Crystal & Space group & System & Theory & Remark & Result & lab value \\
\hline
Mn2NiPtCl8 & - & isolated sheet & revPBE & not the ground state & maximum local spin moment 4.667 Bohr magnetons & - \\
monoclinic Cd3Mn2Te5 & Cm & - & GGA-PBE & - & maximum local spin moment 4.338 Bohr magnetons & - \\
trigonal LiCrAsBr & P3m1 & - & GGA-PBE & - & maximum local spin moment 2.895 Bohr magnetons & - \\
monoclinic CrPSe4 & C2/m & - & HSE & - & maximum local spin moment 3.168 Bohr magnetons & - \\
trigonal GdScO3 (gadolinium scandate) & P-3m1 & - & B3LYP & - & maximum local spin moment 6.809 Bohr magnetons & - \\
monoclinic HfZrVTiO8 & Pm & - & GGA-PBE & - & maximum local spin moment 1.026 Bohr magnetons & - \\
cubic ordered Sn0.25Si0.75C & P-43m & point defect Sn(i) (q = 0), 32-atom host supercell & GGA-PBEsol & - & maximum local spin moment 0.000 Bohr magnetons & - \\
ilmenite NiTiO3 & R-3 & (0001) surface, 9.0 Å film & GGA-PBEsol & not the ground state & maximum local spin moment 1.431 Bohr magnetons & - \\
orthorhombic GdYGe2 & Amm2 & (010) facet, thickness t = 4.3 Å & r²SCAN & - & maximum local spin moment 7.281 Bohr magnetons & - \\
GeSi2N4 & P21/m & neutral Si vacancy (site 1 of 2), 28-atom cell & AM05 & - & maximum local spin moment 0.627 Bohr magnetons & - \\
monoclinic MgHfTa2O8 & C2 & point defect Mg(Ta) (q = 0) (site 1 of 2), 24-atom host supercell & GGA-PBE & doubtful & maximum local spin moment 0.623 Bohr magnetons & - \\
monoclinic ordered Mg0.5Zn0.5O & Pm & point defect N(O) (site 6 of 8), 12.5% N doping & GGA-PBE & doubtful & maximum local spin moment 0.535 Bohr magnetons & - \\
FeB4 & Pnnm & (010) surface, 13.2 Å film & GGA-PBEsol & doubtful & maximum local spin moment 0.458 Bohr magnetons & - \\
NiBr2 & R-3m & sheet, 3 layers & LDA & - & maximum local spin moment 1.344 Bohr magnetons & - \\
monoclinic ordered NiCl1.5Br0.5 & C2/m & - & LDA & - & maximum local spin moment 1.375 Bohr magnetons & - \\
Ba2Mn2OSe2F2 & I4/mmm & - & GGA-PBEsol & - & maximum local spin moment 3.837 Bohr magnetons & - \\
rhombohedral MnS (manganese sulfide) & R-3m & - & GGA-PBEsol & - & maximum local spin moment 3.935 Bohr magnetons & MnS (α, Fm-3m): ordered moment = 5 μB (for Mn, 4.2 K) \\
BaNbMnAs2 & I-4m2 & (100) surface, 8.0 Å film & GGA-PBEsol & - & maximum local spin moment 3.050 Bohr magnetons & - \\
MnSnSbAsO8 & Cm & - & GGA-PBE & - & maximum local spin moment 4.288 Bohr magnetons; formation energy referenced to the C2/m phases of MnSnAs2O8 and MnSnSb2O8 12.99 meV/atom & - \\
B2 MnPd & - & (110) facet, thickness t = 4.3 Å & GGA-PBEsol & not the ground state; doubtful: differences from other cells or methods may come from unequal k-meshes, smearings or other settings & maximum local spin moment 4.010 Bohr magnetons & - \\
trigonal MgCd2ZnS4 & P3m1 & point defect Fe(Zn), 1 of 4 replaced & optB88-vdW & - & maximum local spin moment 3.346 Bohr magnetons & - \\
orthorhombic CrOCl (chromium(III) oxychloride) & Pmmn & - & optB88-vdW & - & maximum local spin moment 2.793 Bohr magnetons & - \\
GeCrTe3 & - & isolated sheet & LDA & - & maximum local spin moment 2.999 Bohr magnetons & - \\
NbTi3O8 & Cmmm & V substituting for Ti (site 1 of 2), 1 in 6 & GGA-PBEsol & doubtful & maximum local spin moment 1.292 Bohr magnetons & - \\
orthorhombic TiVO4 & Cmmm & (100) facet, thickness t = 6.4 Å & GGA-PBE & - & maximum local spin moment 0.940 Bohr magnetons & - \\
rhombohedral Li3Fe3TeO8 & R-3m & - & r²SCAN & - & maximum local spin moment 3.835 Bohr magnetons & - \\
rhombohedral CuCrAsBr & R3m & (11-20) facet, thickness t = 3.7 Å & GGA-PBE & - & maximum local spin moment 2.998 Bohr magnetons & - \\
Mn3O4 & I41/amd & - & GGA-PBEsol & - & maximum local spin moment 4.029 Bohr magnetons & ordered moment = 4.34 μB (hausmannite, for Mn, 4.7 K, tetrahedral A site) \\
CrFeO3 & R-3 & - & PBEsol+U & - & maximum local spin moment 3.821 Bohr magnetons & - \\
tetragonal K3Mn2Cl7 & I4/mmm & - & GGA-PBE & - & maximum local spin moment 4.339 Bohr magnetons & - \\
trigonal CrFeTe2 & P-3m1 & (10-10) facet, thickness t = 10.4 Å & GGA-PBEsol & - & maximum local spin moment 2.932 Bohr magnetons & - \\
cubic CsRbMnHgF6 & F-43m & - & GGA-PBE & - & maximum local spin moment 2.797 Bohr magnetons & - \\